Computed values

## Mg2ScSb (P4/mmm)
PET-OMAD-S (machine-learned potential) results
atomic volume: 21.6 Å^3/atom

## Pt5Ca (P6/mmm)
PBEsol results
atomic volume: 17.8 Å^3/atom

## Cd3Zn3SeTe5 (P3m1)
PBEsol results
atomic volume: 30.0 Å^3/atom

## InScAu2Si2 (P-6m2)
HSE06 results
atomic volume: 18.2 Å^3/atom